HfZrO4 (Pc), Y on Hf's site next to interstitial H, polar orthorhombic phase, Hf and Zr in alternate (001) planes, charge 0, atom: Y with 7 O at 2.15 to 2.34 Å, part of the defect
functional: r²SCAN
net Bader charge on Y in the ground state: 2.24 e